DFT results

With HSE06 hybrid DFT, we obtain for NaAuS2 [C2/m] (remark: doubtful: it includes the strain energy of another functional's geometry) an E_f of -0.51 eV atom⁻¹. With HSE06+D3(BJ), we obtain for TiTaS2Se2 [C2/m] (remark: doubtful: it includes the strain energy of another functional's geometry) an E_f of -1.22 eV atom⁻¹.